| crystal | space group | theory | result |
|---|---|---|---|
| ZrAsO4F | C2/m | r²SCAN | strongest infrared line wavenumber 735 cm⁻¹; intensity of the strongest IR band 1202 km/mol; infrared intensity sum 6225 km/mol; highest longitudinal-optic (LO) polar mode frequency 1046 cm⁻¹ |
| CsCuO2 | Cmcm | r²SCAN | formation energy from the elements -1.14 eV per atom |